- L10 TiAl(101) / 7 atomic planes of Ta-terminated rock-salt TaN(111) / L10 TiAl(101) junction, layers given from bottom to top, coincidence supercell of 8:13:8 surface cells, strain ≤ 1.2%, close-packed directions rotated by 14° then 14° from one crystal to the next, both leads in the same orientation: DFT-r2SCAN (remark: this method missed its lab check; an idealized interface; a lower electronic state may exist) work of adhesion of the top TiAl on TaN 4.11 J/m^2
- OH-terminated α-cristobalite SiO2(101) with 4.9 single Si-OH groups per nm², band of the bend of OH bonded to Si (mixed with the motion of the slab's own bonds; the lower in wavenumber of 2 such; one mode per cell) at the reacting site after the step O-H* + SiH2I2 → O-SiH2I* + HI, A_cell = 1.6 nm²: DFT-PBEsol (remark: such values missed their lab check in r2SCAN+rVV10; the product may have lower forms; less sure, as it couples to atoms that were held) harmonic vibrational frequency 808 1/cm
- interstitial H in amorphous In-Ga-Zn oxide (In:Ga:Zn = 1:1:2), mean over 4 sites with 1 In + 1 Ga around the site, Fermi level at the conduction band minimum, against ½H2: DFT-HSE06 (remark: a learned potential made the glass; not checked against measurements) defect formation energy ΔE_f(q = -1) with q = -1 limited to hydride geometries 1.10 eV
- sapphire (Al2O3), H–Cl defect pair (H_{i}–Cl_{O}), charge 0, C1 symmetry, local vibrational mode: the 3rd highest of 3, a bend or wag of H across its bonds to Al and Al: DFT-r2SCAN Δω_harm (H→D at the defect) -349.2 1/cm, harmonic frequency ratio r = ω(H)/ω(D) for deuterium substitution of the defect's hydrogen 1.358